Compound & Symmetry & Case & Method & Remark & Formation energy [eV] \\
\hline
tetragonal Ca2Ni3AlSi4 & P-4m2, #115 & neutral V_{Ni} (5-fold site), supercell size: 30 atoms, reference: pure elements & r²SCAN & - & 1.88 \\
triclinic BaAg2GeSSe3 & P1, #1 & neutral Se_{S}, supercell size: 32 atoms, reference: pure elements & PBEsol & - & 0.21 \\
trigonal ordered W1.5Mo0.5SiC3 & P3m1, #156 & neutral V_{C} (site 6 of 6), supercell size: 48 atoms, reference: pure elements & PBEsol & - & 0.27 \\
rhombohedral Ti7Co6 & R-3m, #166 & neutral O_{i}, 52-atom cell, Co-rich growth conditions & PBEsol & - & -2.61 \\
tetragonal ordered W0.75Mo0.25 & P4/mmm, #123 & neutral C_{i}, supercell size: 32 atoms, reference: pure elements & PBEsol & - & 1.83 \\
trigonal ordered WS0.5Se0.5Te & P3m1, #156 & neutral S_{Se}, supercell size: 24 atoms, reference: pure elements & HSE06 & doubtful: it includes the strain energy of another functional's geometry & -0.25 \\
SrRh4P3 & P4/mmm & neutral Rh vacancy, 32-atom cell, from the pure elements & r2SCAN-L & doubtful: it includes the strain energy of another functional's geometry & 1.73 \\
tetragonal YTiPt6 & P4/mmm, #123 & neutral V_{Pt} (next to 8 Pt, 2 Ti and 2 Y), supercell size: 32 atoms, reference: pure elements & PBEsol & - & 2.19 \\
orthorhombic RuWO5 & Pmma, #51 & neutral V_{O} (next to 2 O, 1 Ru and 2 W), supercell size: 28 atoms, reference: pure elements & HSE06 & doubtful: it includes the strain energy of another functional's geometry & 3.35 \\
tetragonal Cd2HgTe3 & P-4m2, #115 & neutral V_{Cd} (site 2 of 3), supercell size: 24 atoms, reference: pure elements & BLYP & doubtful: it includes the strain energy of another functional's geometry & 1.74 \\
Al & Fm-3m & neutral O interstitial, 27-atom cell, from the pure elements & MACE-MPA-0 (machine-learned potential) & - & -4.01 \\
trigonal Zr2S3 & P-31c, #163 & neutral V_{S}, 40-atom cell, Zr-rich growth conditions & HSE06 & doubtful: it includes the strain energy of another functional's geometry & 1.40 \\
Pb4SnS5 & C2/m & neutral Sn-on-Pb antisite (site 1 of 2), 30-atom cell, from the pure elements & LDA & doubtful: it includes the strain energy of another functional's geometry & 0.32 \\
tetragonal ordered Sn0.1Ge0.3Si0.6 & I-4m2, #119 & neutral Ge_{i}, supercell size: 30 atoms, reference: pure elements & PET-MAD-S 1.6 (machine-learned potential) & - & 3.48 \\
orthorhombic Mg3PdCu & Cmcm, #63 & neutral Cu_{Mg} (site 2 of 3), supercell size: 30 atoms, reference: pure elements & HSE06 & doubtful: it includes the strain energy of another functional's geometry & 0.67 \\
tetragonal ZrCuAl2 & P4/mmm, #123 & neutral C_{i}, supercell size: 32 atoms, reference: pure elements & r2SCAN+SOC & doubtful: it includes the strain energy of another functional's geometry & 0.65 \\